First-principles data

We ran r2SCAN+U+rVV10 on Cu2BrCl3 (space group C2/m) and found that its calculated band gap is 0.62 eV.